Simulation summary

We ran ωB97X-D3(BJ) on gaseous TiPh(OMe)3⁺ (doublet, cation of: trimethoxo(phenyl)titanium) and found that its Hirshfeld partial charge on titanium is 0.66 e, its net Hirshfeld charge of the phenyl ligand is 0.49 e, its net Hirshfeld charge per methoxo group is -0.06 e, its Hirshfeld spin on Ti is 0.06, its Hirshfeld spin density on the phenyl group is 0.91 and its sum of Hirshfeld atomic spin populations within each methoxy group is 0.02.